Calculated properties

Within DFT-r2SCAN, NaDyTi2O6 (Pmn2_1, orthorhombic) (remark: 4f moments left out) is found to have a magnetic moment per atom of 0.00 Bohr magnetons per atom. Within DFT-r2SCAN, LaNiZnSi2 (I-4m2, tetragonal) is found to have a magnetic moment per atom of 0.00 Bohr magnetons per atom. Within DFT-r2SCAN, LiZr2GaAl4 (P4/mmm) is found to have a magnetic moment per atom of 0.00 Bohr magnetons per atom. Within r2SCAN+rVV10, RaPoO3 (P2_1/c, monoclinic) is found to have a magnetic moment per atom of 0.00 Bohr magnetons per atom. Sc2PbC (P63/mmc) was studied in r2SCAN+rVV10, where its magnetic moment per atom equals 0.00 Bohr magnetons per atom. Within DFT-r2SCAN, BaCu2As2 (P4/nmm, tetragonal) is found to have a magnetic moment per atom of 0.00 Bohr magnetons per atom. Within r2SCAN+rVV10, CaHgSn (P6_3mc, hexagonal) is found to have a magnetic moment per atom of 0.00 Bohr magnetons per atom. Ca2Y7As6 (P-3m1) was studied in DFT-r2SCAN, where its magnetic moment per atom equals 0.00 Bohr magnetons per atom. Hg2GeTe4 (I-4, tetragonal) was studied in r2SCAN+rVV10, where its magnetic moment per atom equals 0.00 Bohr magnetons per atom. NaLiBr2 (Pmn2_1, orthorhombic) was studied in DFT-r2SCAN, where its magnetic moment per atom equals 0.00 Bohr magnetons per atom. PtBi2 (P31m, trigonal) was studied in r2SCAN+rVV10, where its magnetic moment per atom equals 0.00 Bohr magnetons per atom. Within DFT-PBEsol, Tc2Pt3B2 (P-3m1, trigonal) is found to have a magnetic moment per atom of 0.00 Bohr magnetons per atom. PbPt(CN)4 (P2/c, monoclinic) was studied in r2SCAN+rVV10, where its magnetic moment per atom equals 0.00 Bohr magnetons per atom. Within r2SCAN+rVV10, Pb2HgO3 (C2/c, monoclinic) is found to have a magnetic moment per atom of 0.00 Bohr magnetons per atom. Within r2SCAN+rVV10, AuInCl4 (C2/c, monoclinic) is found to have a magnetic moment per atom of 0.00 Bohr magnetons per atom. Within DFT-r2SCAN, La2LuAl (Cmcm, orthorhombic) is found to have a magnetic moment per atom of 0.00 Bohr magnetons per atom.